{"compound": "ZnInGaO4 (indium gallium zinc oxide)", "space_group": "R3m, rhombohedral", "system": "Ba replacing Zn (Ba_Zn)", "method": "DD-RSH-CAM", "distance from the Ba atom to its nearest neighbour, O (charge +2) [Å]": 2.35, "displacement of the Ba atom from the lattice site (charge +2) [Å]": 1.00, "distance from the Ba atom to its nearest neighbour, O (charge +1) [Å]": 2.32, "displacement of the Ba atom from the lattice site (charge +1) [Å]": 0.26, "distance from the Ba atom to its nearest neighbour, O (charge 0) [Å]": 2.33, "displacement of the Ba atom from the lattice site (charge 0) [Å]": 0.22}